We ran PBEsol on K2HgSeTe (P2_1/m, #11) and found that its transverse elastic wave velocity in the polycrystal is 1.098 km/s and its θD from elastic constants is 110.4 K.
We ran BEEF-vdW on a (001) slab of Co-Cu-Al compound Co2Cu2Al (I4/mmm, #139) (14.2 Å film) (remark: doubtful: it includes the strain energy of another functional's geometry) and found that its specific surface energy is 1.5 J/m2.
We ran PBEsol on neutral hydrogen at an interstitial site (H_i) in Li5IrO4 (lithium iridium oxide) (C2/m, #12) (30-atom cell) and found that its mean density of states in a window of roughly ±0.4 eV centred on EF is 0.299 states/eV per atom, its electron spin polarization in an energy window around EF is -65.52 %, its net spin magnetization integrated over the cell is 5 μ_B and its highest spin moment of any atom is 1.285 μ_B.
We ran EV93 on a (001)-oriented film of Mg-Zr compound MgZr (about 10 Å thick ({100} on the underlying cubic axes), with Zn for the outermost Mg) and found that its work function Φ is 3.3 eV.
When Sr4Ca4Si3Ge (I4mm, #107) is calculated with r²SCAN, the effective mass of electrons is 0.39 m₀.
We ran r²SCAN on In substituting for Au (next to 10 Au and 2 Ni) in NiAu7 (Fm-3m) (1 in 28) and found that its energy of substitution is -0.7 eV.
We ran r²SCAN on the Ti-Pt compound Ti2Pt (I4/mmm, #139) and found that its mean density of states in a window of roughly ±0.4 eV centred on EF is 0.645 states/eV per atom.
We ran r²SCAN on the La-Sc-Ni compound LaScNi10 (Pmmm, #47) and found that its mean density of states in a window of roughly ±0.4 eV centred on EF is 0.893 states/eV per atom, its electron spin polarization in an energy window around EF is -50.52 % and its highest spin moment of any atom is 0.528 μ_B.
When the Sc-Ru-Ni compound Sc2RuNi (Fm-3m, #225) is calculated with r²SCAN, the mean density of states in a window of roughly ±0.4 eV centred on EF is 0.418 states/eV per atom.
When neutral oxygen at an interstitial site (O_i) in Y-In compound YIn7 (Fm-3m, #225) (32-atom cell) is calculated with LDA, the mean density of states in a window of roughly ±0.4 eV centred on EF is 0.478 states/eV per atom.
When a (0001) slab of Rh-Zn-Ga compound RhZn2Ga (P6_3/mmc, #194) (11.9 Å film) is calculated with r²SCAN+D3(BJ), the specific surface energy is 1.5 J/m2.
When the Ti-Pd compound TiPd2 (C2/m, #12) is calculated with PBEsol (remark: doubtful: it relaxed to a cell whose proportions differ from the given one's by over 8%), the mean density of states in a window of roughly ±0.4 eV centred on EF is 0.646 states/eV per atom.